Computed values

crystal, symmetry, system, theory, remark, result
alpha-Sr2VO4, I4/mmm, -, GGA-PBEsol, -, magnetic moment per atom 0.12 μB per atom
SnSi2(110), "I4/mmm, no. 139", 11.8 Å film, GGA-PBE, "doubtful: the k-mesh, or the interpolation on it, may be too coarse", DOS within ~0.2 eV of EF 0.422 states/eV per atom
Bi3SbSeTe5, -, sheet, GGA-PBEsol, doubtful, EA 4.59 eV
ordered Ta0.5Nb0.5C(11-20), "P-6m2, no. 187", 7.4 Å film, GGA-PBEsol, -, DOS within ~0.2 eV of EF 0.519 states/eV per atom
HgPt3(111), "Pm-3m, no. 221", 4.6 Å film, r2SCAN+rVV10, doubtful, DOS within ~0.2 eV of EF 1.249 states/eV per atom
AlGaInP3, "P3m1, no. 156", "substitutional Si impurity at the P site (Si_P) (next to 1 Ga and 3 In), 1 in 12", HSE, -, calculated max. energy gap near EF 1.145 eV; calculated occupied-unoccupied gap 0.000 eV
Sn2ZnO5(001), "Cmcm, no. 63", 10.4 Å film, PBE+D3, -, EA 5.93 eV
AlGaInAs3, "Imm2, no. 44", -, GGA-PBE, -, lowest zone-center optical phonon frequency (negative if imaginary) 57.43 cm^-1